DFT results

SrPdAs in P63/mmc was studied in r2SCAN, where its As NQCC (absolute value) equals 89.2 MHz and its maximum arsenic nuclear quadrupole resonance (NQR) frequency equals 44.6 MHz.